Computed values

Calculations on Pt substituting for Ge in thortveitite-type In2Ge2O7 (C2/m) (1 in 6) with DFT-LDA (remark: doubtful: it includes the strain energy of another functional's geometry) yield a substitution energy of 6.0 eV.